Ni8Zn intermetallic [#139] by MACE-MPA-0 (machine-learned potential) → G_VRH 81.37 GPa, E_Hill 213.6 GPa, elastic stiffness coefficient c11 324.6 GPa, elastic stiffness coefficient c12 84.22 GPa, elastic stiffness coefficient c13 160.1 GPa, elastic stiffness coefficient c33 254.4 GPa
Ca2ZnSO6 [#148] by r2SCAN → average electron effective mass 0.52 m_e